* Pb2Th5O12 (#12): DFT (PBEsol) computed least direct gap 2.34 eV